andalusite-type Al2GeO5 by HSE06 hybrid DFT -> magnetic moment 0.00 μB per atom
rhombohedral Ba3MgSi8 (R32) by r2SCAN meta-GGA -> magnetic moment 0.00 μB per atom
rhombohedral La2Al17 (R-3m) by r2SCAN meta-GGA -> magnetic moment 0.00 μB per atom
cubic Er3Ga5O12 (Ia-3d) by HSE06+D3 (remark: 4f moments left out) -> magnetic moment 0.00 μB per atom
hexagonal LaHg2 (P6/mmm) by r2SCAN meta-GGA (remark: the magnetic order is undecided) -> magnetic moment 0.00 μB per atom
trigonal MgZn4S5 (P3m1) by r2SCAN+rVV10 -> magnetic moment 0.00 μB per atom
Cd2SeS (Pna21) by r2SCAN+rVV10 -> magnetic moment 0.00 μB per atom
orthorhombic Sc2Nb3Ge3 (Amm2) by r2SCAN meta-GGA -> magnetic moment 0.00 μB per atom